Simulation summary

DFT (LDA) run on tetragonal (P42/nmc) Hf0.5Zr0.5O2 with S on 3.12% of the anion sites, stress-free, one quasi-random Hf16Zr16O62S2 cell (remark: the same calculation in r2SCAN+rVV10 missed its lab check; the tetragonal cell is distorted, and is tetragonal only on average; the cell is held, and may deform if free; functionals disagree widely) finished: ⟨ε^S⟩, static relative permittivity = 46.2, lowest principal clamped static permittivity ε^S = 20.2, second-largest principal static permittivity at constant strain = 48.6, largest eigenvalue of the static dielectric tensor at fixed strain = 69.8
scalar-relativistic MP2 run on an isolated pair of neutral Ne and Br atoms, lowest electronic state found, classical scattering by the repulsive part of the potential, by centre-of-mass energy (remark: not checked against measurements) finished: σ_m at 100 eV = 2.85 Å², σ_m at 300 eV = 1.70 Å², σ_m at 1000 eV = 0.829 Å², σ_m at 3000 eV = 0.374 Å²
r2SCAN+rVV10 run on Si0.5Ge0.5(100)-(2×1):H (one H bonded to each dimer atom), band of the bend of SiH bonded to two Ge and Si (4 modes per cell) at the reacting site before the step Si-H* + Hf(NMe2)4 → Si-Hf(NMe2)3* + HNMe2, 1.2 nm² per periodic cell (remark: one random arrangement of the alloy) finished: harmonic vibrational frequency (intensity-weighted average) = 616 cm⁻¹, harmonic frequency with H replaced by D = 457 cm⁻¹
r2SCAN on r2SCAN+rVV10 geometries run on SiBCN glass (H atomic fraction 8%, model stoichiometry Si28B24N54C8H10), reaction B-C + H2O → B-OH + H-C of one molecule with one B-C bond, one typical bond, r(B–C) = 1.6 Å, CN(attacked B) = 2 N + 1 C, CN(leaving C) = 4 B, θ at C = 108°, 118°, 119° relative to the bond (remark: barely checked against measurements; the glass is a bond-switching model; this glass's gap and easiest reactions may be those of defects; probably about 0.2 eV too low, to judge by coupled cluster on molecules) finished: relative TS energy ΔE_TS (w.r.t. the gas-phase reactant and guest-free glass) = 1.33 eV, activation energy relative to the molecule's lowest-energy state next to the bond = 1.66 eV
ωB97M-V//ωB97X-D3(BJ) run on gas-phase dissociative ionization e⁻ + InMe2(CH2tBu) → InMe(CH2tBu) + CH3⁺ + 2 e⁻ (remark: not checked against measurements) finished: minimum energy thermochemically required for the reaction at 0 K = 12.49 eV
PBEsol ΔSCF on r2SCAN geometries run on W(110)/m-HfO2(010)/W(110) MIM structure with 5.6 added oxygen atoms per nm², O atom (bonded to 1 Al at 1.87 Å, 2 Hf at 2.06 to 2.15 Å and 1 W at 2.59 Å; bonded to the added Al; 1.7 Å into the monoclinic HfO2(010) from the electrode's outer plane) at Al on W's site (in the electrode's outer plane) in a stack (remark: atoms' shifts narrowly missed their lab check; one small model of the interface) finished: O 1s core-level shift relative to the same atom in the defect-free structure = -0.05 eV, O 1s initial-state shift referenced to the same atom without the defect = -0.09 eV, O 1s chemical shift due to final-state effects, relative to the same atom in the defect-free system = 0.04 eV
rev-vdW-DF2 run on Mo(NH2)Br2 adsorbed on Mo/N-terminated β-Mo2N(001) (remark: some starts fell apart, so it may be short-lived) finished: minimum bond length from adsorbed-species molybdenum to surface nitrogen = 2.10 Å, nearest-neighbour distance from adsorbate Mo to surface Mo = 2.21 Å, minimum bond length from adsorbed-species bromine to surface molybdenum = 2.72 Å, minimum bond length from adsorbed-species nitrogen to surface molybdenum = 2.15 Å, max. Mo-Br bond length (adsorbate) = 2.93 Å, r(Mo–N) within the adsorbate = 2.15 Å
B2GP-PLYP-D3(BJ)//ωB97X-D3(BJ) run on gas-phase ion-pair formation e⁻ + Ge(OH)(dmap) → Ge(dmap)⁺ + OH⁻ + e⁻, dmap: 1-dimethylamino-2-propoxo (remark: not checked against measurements) finished: minimum energy thermochemically required for the reaction at 0 K = 7.81 eV
ωB97M-V/SMD//B3LYP-D4 run on second transition state in the aqueous cleavage of the Si-O bond of SiF3-OSiH3 (a cluster model of SiO2) by water (helped by NH4⁺), 3 further explicit waters, etchant at 1 mol/L, associative path; at this point: H transfer finished: Si-O WBO (bond to leaving group) = 0.70, IAO charge on the central Si atom = 2.02 e, IAO charge on the leaving O = -1.03 e
LAK on r2SCAN geometries run on a-InGaZnO4 obtained at a quenching rate of 3 K ps⁻¹, Zn atom (bonded to 4 O at 1.92 to 2.06 Å), quenched structure 2, no defects (remark: such values missed their lab check; a learned potential made the glass) finished: ⁶⁷Zn quadrupole coupling constant (C_Q) = -20.3 MHz
ωB97M-V//ωB97X-D3(BJ) run on the gas-phase dissociation GaHI → GaI + H (remark: not checked against measurements) finished: dissociation energy at 0 K = 1.02 eV
a collision-limit estimate on PBE0-D3(BJ) run on gas-phase reaction La(iBu)3 → La(iBu)2 + iBu (remark: not checked against measurements) finished: common logarithm of an upper bound on the high-pressure-limit rate constant in s⁻¹ at 200 °C = -8.7, common logarithm of an upper bound on the high-pressure-limit rate constant in s⁻¹ at 300 °C = -3.5, common logarithm of an upper bound on the high-pressure-limit rate constant in s⁻¹ at 400 °C = 0.2
LAK on r2SCAN geometries run on In-Zn-O in the amorphous phase (In:Zn at. ratio 1:5), Zn atom (bonded to 4 O at 1.93 to 2.01 Å), quenched structure 2, no defects (remark: such values missed their lab check; a learned potential made the glass; the sign means little, as η is near 1) finished: ⁶⁷Zn quadrupole coupling constant (C_Q) = -15.0 MHz
DFT (r2SCAN) run on Ga-Zn-O in the amorphous phase (Ga:Zn at. ratio 1:1), O atom (bonded to 2 Ga and 1 Zn; 2.73 Å from the defect) at interstitial H (charge -1; as H on metal; nearest metals Zn at 1.7 Å, Zn at 1.8 Å, Ga at 2.5 Å, Zn at 3.1 Å and Ga at 3.3 Å) (remark: not checked against measurements; a learned potential made the glass; usually not the lowest form at this charge; without the cell's charged background, about 0.2 eV higher per unit of positive charge; with the core hole its sign may differ) finished: initial-state O 1s core-level binding energy shift relative to the O average in the defect-free film = -0.02 eV, initial-state contribution to the O 1s binding energy shift, referenced to the same atom with no defect present = -0.11 eV
DFT (r2SCAN) run on cubic Cu (#225), osmium on a lattice site finished: Ω_rel (supercell size: 216 sites) = 3.8 Å³, nearest defect atom–Cu distance = 2.56 Å, Bader charge of the Os defect atom = -0.42 e
CCSD(T)//PBE0-D3(BJ) run on gas-phase reaction Al(CH2CHCH2)Cl2 → AlHCl2 + CH2CCH2 (remark: not checked against measurements) finished: ΔH_r(T = 298 K) = 165.2 kJ/mol
optB88-vdW//rev-vdW-DF2 run on conversion of surface-bound Al(CH3)2 and RuCl2(CO)3 into surface-bound Al(CH3)2Cl and RuCl(CO)3 on Ru(0001) (remark: the same calculation in rev-vdW-DF2 missed its lab check; only an estimate, as no saddle converged) finished: transition-state energy relative to the separately adsorbed reactants = 0.25 eV
DFT (r2SCAN) run on In-Ga-Zn oxide (amorphous, 4:2:3 metal atomic ratio), O atom (bonded to 3 In and 1 Zn; 2.97 Å from the defect) at interstitial H (charge -1; as a hydroxyl; nearest metals Zn at 2.3 Å, Zn at 2.5 Å, Zn at 2.7 Å, In at 2.7 Å and In at 2.8 Å) (remark: not checked against measurements; a learned potential made the glass; it may ionize in a larger cell; metals trap two of the electrons, and in HSE06 such forms are almost never as stable as charge +1; without the cell's charged background, about 0.2 eV higher per unit of positive charge; with the core hole its sign may differ) finished: initial-state O 1s core-level binding energy shift relative to the O average in the defect-free film = 0.34 eV, initial-state contribution to the O 1s binding energy shift, referenced to the same atom with no defect present = -0.03 eV
DFT (r2SCAN) run on As DB (backed by 2 Ga) near the Al2O3/GaAs(001) interface (As-terminated GaAs), 0.7 Å into the GaAs from interface 1, the upper As-terminated (001) face of GaAs against Al2O3, total charge +1, reaction: As-H + H on an anion → bare As + H2 (remark: one path at one site in one model; the bonds that change differ from those named; not checked against measurements) finished: forward reaction barrier = 0.14 eV, reverse activation energy = 2.12 eV, reaction energy (negative = exothermic) = -1.99 eV
DFT (r2SCAN) run on cubic RuAl (#221), Hf occupying the Ru site at the (110) glide plane, sheared to the top of the [001] slip barrier, (remark: this method probably overstates the magnetism) finished: Bader charge of Hf at the site nearest the fault plane = 1.39 e, d_min(Hf–X) at the site nearest the fault plane, X = any neighboring atom = 2.624 Å, Q_Bader(Hf), far from the fault = 1.34 e, d_NN(Hf) far from the fault = 2.784 Å
a collision-limit estimate on ωB97M(2)//PBE0-D3(BJ) run on gas-phase reaction Ta(CF3)F4 → Ta(CF3)F3 + F (remark: not checked against measurements) finished: common logarithm of an upper bound on the high-pressure-limit rate constant in s⁻¹ at 200 °C = -45.7, common logarithm of an upper bound on the high-pressure-limit rate constant in s⁻¹ at 300 °C = -34.6, common logarithm of an upper bound on the high-pressure-limit rate constant in s⁻¹ at 400 °C = -26.9
RPBE//rev-vdW-DF2 run on Ta(N(CH3)2)3(NH2) adsorbed on N-terminated ε-TaN(10-11) (remark: the same calculation in rev-vdW-DF2 missed its lab check) finished: formation energy ΔE_f with respect to solid tantalum and gaseous CH4, NH3 and H2 = 4.46 eV
HSE06 ΔSCF run on polar-oriented Al0.25Ga0.75N with Si3N4 overlayers, Si atom (bonded to 4 N at 1.70 to 1.87 Å; 3.1 Å from the defect's centre; 2.2 Å into the amorphous Si3N4 from the interface at the metal face (0001) of Al0.25Ga0.75N) at an N dangling bond (backed by two Si) (charge +1; 3.5 Å into the amorphous Si3N4 from the interface at the metal face (0001) of Al0.25Ga0.75N) in a stack (remark: atoms' shifts narrowly missed their lab check; one small model of the interface; the frozen core made Si's shifts 12% too large in test molecules) finished: ΔE_B(Si 2p) referenced to the average line position inside the a-Si3N4 layer without the defect = 0.58 eV
LAK on r2SCAN geometries run on amorphous In-Ga-Zn oxide (In:Ga:Zn = 1:2:1), O atom (bonded to 2 Ga and 1 Zn; 3.87 Å from the defect) at interstitial H (charge -1; as a hydroxyl; nearest metals In at 2.6 Å, Ga at 2.6 Å, In at 2.6 Å, Ga at 2.9 Å and Ga at 3.3 Å) (remark: such values missed their lab check; a learned potential made the glass; metals trap two of the electrons, and in HSE06 such forms are almost never as stable as charge +1; includes a lasting rearrangement of the glass; the sign means little, as η is near 1) finished: NQCC C_Q for ¹⁷O = 3.71 MHz
DFT (LDA) run on magnesium-doped tetragonal HfO2 (space group P42/nmc) with Mg on 6.25% of its cation sites and compensating vacancies on 3.12% of its O sites, zero external stress, random alloy modelled by one Hf30Mg2O62 SQS (remark: not checked against measurements; the tetragonal cell is distorted, and is tetragonal only on average) finished: smallest pseudocubic lattice constant = 5.015 Å, intermediate pseudo-cubic cell parameter = 5.017 Å, max(a_pc, b_pc, c_pc) = 5.076 Å
r2SCAN+rVV10 run on Y-substituted wurtzite AlN (8.33% cation-site substitution), (0001) film, equibiaxial strain -1%, one SQS realization, cell contents Al44Y4N48 (remark: not checked against measurements) finished: static dielectric constant in the c-plane, strain-clamped = 8.31, clamped static relative permittivity along the c axis = 10.01
DFT (LDA) run on Mg-substituted wurtzite ZnO (66.7% cation-site substitution), (0001) film, equibiaxial strain 0%, one SQS realization, cell contents Mg32Zn16O48 (remark: not checked against measurements) finished: electromechanical coupling coefficient k_t² = 20.6 %
r2SCAN+rVV10 run on pseudomorphic Au on Ir(110), 3 monolayers finished: vacuum level relative to the Fermi level = 5.15 eV, nearest-neighbour distance between first-layer atoms and substrate Ir atoms = 2.83 Å, Bader charge q per atom, first atomic layer = -0.06 e, abs(μ_spin) per atom (Hirshfeld, top layer) = 0.00 Bohr magnetons, top-layer ε_d relative to E_F = -3.47 eV
r2SCAN+rVV10 run on one Ir atom adsorbed on O-covered TiN(111) (1 ML O at the positions of the next N plane) (remark: this method missed its lab check on metal adatoms; the adatom is metastable, as it's lower once it enters or rearranges the surface; an idealized termination) finished: adsorption energy referenced to the isolated gas-phase atom (negative if bound) = -2.820 eV
scalar-relativistic Hartree-Fock run on free pair of neutral manganese and tellurium atoms, ΔE = E_pair − ΣE_atom, lowest electronic state identified (remark: not checked against measurements) finished: pair potential V(r) at r = 1.3 Å = 52.53 eV, pair potential V(r) at r = 1.4 Å = 35.55 eV, pair potential V(r) at r = 1.5 Å = 24.17 eV, pair potential V(r) at r = 1.6 Å = 16.29 eV, pair potential V(r) at r = 1.8 Å = 6.919 eV, pair potential V(r) at r = 2 Å = 2.396 eV
PBE0-D3(BJ)/SMD//B3LYP-D4 run on Si-Si bond cleavage in Si(SiH3)(OH)2-SiH3 (a cluster model of silicon) by OH⁻ in aqueous solution, 3 additional explicit water molecules, 1 M etchant, associative mechanism (remark: this method missed its lab check) finished: ΔG of the reactant complex vs. separated reactants (25 °C) = -14.4 kJ/mol, ΔG of TS1 for Si-O bond formation at 25 °C with respect to the separate reactants = 39.0 kJ/mol, relative Gibbs energy of intermediate 1 (adduct, 25 °C, separated reactants = 0) = 13.8 kJ/mol, Gibbs free energy ΔG at 25 °C of the second transition state, in which the Si–Si bond breaks, referenced to infinitely separated reactants = 14.7 kJ/mol, free energy of intermediate 2, with the bond cleaved and a new group on the centre, relative to the isolated reactants at 25 °C = -20.2 kJ/mol, ΔG‡ for H transfer via TS3 measured from the separated reactants at 25 °C = -11.0 kJ/mol
PBEsol ΔSCF on r2SCAN+rVV10 geometries run on hydroxylated α-Al2O3(0001) surface with 15.3 bridging OH groups per nm², F atom (bonded to Br; accepting 2 H bonds from O; one of 3 alike) of intact adsorbed BrF3, adsorbed at an areal density of 0.73/nm² (remark: its lab check passed, but had no case like this; less sure, as electrons probably drifted into a level that the hole pulls down) finished: F 1s core-electron binding energy (CEBE) from the adsorbate-free substrate's vacuum level on a scale anchored to one measured line = 689.20 eV